Calculations on Ca2CrHfO6 (P21/c, monoclinic) with r2SCAN+U yield a net magnetic moment μ of 0.20 μB per atom.